- CoGePtSi(001) slab (P2₁), t_film = 16.5 Å: GGA-PBEsol work function 5.13 eV